Computed values

| formula | symmetry | method | remark | result |
|---|---|---|---|---|
| B2GeNiO6 | #148 | r2SCAN+U | the magnetic order is undecided | magnetic moment 0.2 μB/atom |
| ordered Cd0.5Zn0.5Sb2 | #19 | AMSET without the carriers' screening of phonons (r2SCAN's bands fitted to HSE06's, with spin-orbit coupling) | - | Seebeck coefficient calculated with AMSET at 600 K and an electron concentration of 10¹⁹ cm⁻³ -410 uV/K; Fröhlich scattering rate for electrons in the pristine material at 600 K 19.6 per ps |
| K2Ge2S5·H2O | P1 | r2SCAN | - | cell volume per atom 25 Å³/atom |
| FeMn3Ni6 | #8 | r2SCAN | - | modulus of elasticity in shear 76 GPa; elastic modulus 198 GPa |